Simulation summary

intermetallic CaNi$_{2}$Al$_{3}$ (space group P6/mmm) was studied in r2SCAN, where its net moment equals 0.00 μB per atom.